DFT results

Within r2SCAN meta-GGA, Sr3BeSiP4 (space group C2) is found to have an E_form of -1.00 eV atom⁻¹.
Within r²SCAN+rVV10, tetragonal CoSe (space group P4/nmm) is found to have an E_form of -0.20 eV atom⁻¹. When CoSe (P63/mmc) is measured, the formation enthalpy is -14.6 kcal/mol (298 K).
Within r2SCAN meta-GGA, W₃VC₃ (space group P3m1, #156) is found to have an E_form of -0.16 eV atom⁻¹.
Within DFT (PBE), Gd₂CSe (space group P6₃/mmc, #194) is found to have an E_form of -1.10 eV atom⁻¹.
Within r²SCAN+rVV10, SrSeS (space group Ima2, #46) is found to have an E_form of -1.61 eV atom⁻¹.
RuCrBa₂O₆ (space group Fm3̄m, #225) was studied in r²SCAN+rVV10, where its E_form equals -2.46 eV atom⁻¹.
FeLaCaO₄ (space group P4/nmm, #129) was studied in r²SCAN+U+rVV10, where its E_form equals -2.93 eV atom⁻¹.
Within DFT (PBE), LiTi2Cl6 (space group Fdd2) is found to have an E_form of -1.64 eV atom⁻¹.